Li4Ga2Al2Se3S5 [P1]
functional: DFT-HSE06
calculated energy gap: 4.15 eV

La6C2BiSb [Fm-3m]
functional: HSE03
calculated energy gap: 0.00 eV

Sc2PtCu2 [I4/mmm], uniaxially strained by -0.8% along [110]
functional: r²SCAN+SOC
calculated energy gap: 0.00 eV

Mg3S2Te [P-3m1]
functional: evGW0@r²SCAN
calculated energy gap: 1.46 eV

Li2YScTe4 [Cmmm]
functional: DFT-r2SCAN
calculated energy gap: 0.00 eV

MnCu2 [P2_1/m]
functional: DFT-PBEsol
calculated energy gap: 0.00 eV

Nb4W2CoAg [R-3m]
functional: DFT-HSE06
calculated energy gap: 0.00 eV

Ti2TaAl3 [Cmmm], uniaxially strained by -2.4% along [100]
functional: PBEsol+DMFT
calculated energy gap: 0.00 eV